Simulation summary

When tetragonal Y₂Mo₂O₇ (space group I4₁/a) (bands: r2scan, kelvin: 600) is calculated with r²SCAN+DMFT on the frontier bands at 600 K, the instantaneous local moment √⟨m_z²⟩ from DMFT for the frontier bands is 1.99 μB.

We ran r²SCAN+DMFT on the frontier bands at 600 K on tetragonal Ba₂ZrMoO₆ (space group I4/mmm) (bands: r2scan, kelvin: 600) and found that its instantaneous local moment √⟨m_z²⟩ from DMFT for the frontier bands is 1.98 μB.

We ran r²SCAN+DMFT on the frontier bands at 300 K on hexagonal Na₂NbSe₃ (space group P6₃/mcm) (bands: r2scan, kelvin: 300) and found that its instantaneous local moment √⟨m_z²⟩ from DMFT for the frontier bands is 1.02 μB.

When cubic Sr₂CrTiO₆ (space group Fm-3m) (bands: r2scan, kelvin: 600) is calculated with r²SCAN+DMFT on the frontier bands at 600 K, the instantaneous local moment √⟨m_z²⟩ from DMFT for the frontier bands is 1.99 μB.